r2SCAN with spin–orbit coupling gives alpha-iron tetraphosphide in #14 (remark: The undoped crystal's own electrons and holes change the coefficient by 10 μV/K or more up to 10¹⁸ per cm³ at 900 K, and the second set's often at heavier doping and lower temperature too. Those values hang on the gap, and on giving electrons and holes the same relaxation time. r2SCAN usually makes a gap too narrow) an undoped Seebeck coefficient at 600 K of -276 μV/K. HSE gives a Ba vacancy in hexagonal BaAl(BO3)F2 (BABF) in #190 (remark: further charges may be stable) a (+2/+1) defect level above the top of the valence band of 0.04 eV. r²SCAN gives monoclinic Sr4Ir2In3 in #12 a Vzz(Ir) of 17.4 ×10²¹ V/m², a η of the EFG at Ir of 0.72, an Ir quadrupolar coupling magnitude of 344 MHz and an Ir NQR frequency ν_NQR (highest line) of 186 MHz. HSE06 with spin–orbit coupling predicts that electrons in fibrous red phosphorus in #2 has a maximum power factor divided by relaxation time at 600 K of 24 ×10¹⁰ W/(m K² s) and a maximum power factor divided by relaxation time at 900 K of 28 ×10¹⁰ W/(m K² s). r²SCAN predicts that tetragonal SrPd2O4 in #88 has a Curie temp. of 280 K. r²SCAN gives the 193Ir Mössbauer spectrum of orthorhombic Ho3Ir2Ge3 in #63 a QS(Ir) of 4.17 mm/s, a Vzz(Ir) of 27.0 ×10²¹ V/m² and a η of the EFG at Ir of 0.06. r²SCAN predicts that the 189Os Mössbauer spectrum of Y3Os in Pnma has a quadrupole coupling eQV_zz at the Os site of 11.18 mm/s, a Vzz(Os) of 15.7 ×10²¹ V/m² and a η of the EFG at Os of 0.15. r2SCAN with HSE06 band edges gives Mn on Mg's site in Mg2GeSe4 in Pnma (site 4a at 0 0 0, in the growth that favours it most) a formation energy with the Fermi level at midgap of 0.06 eV.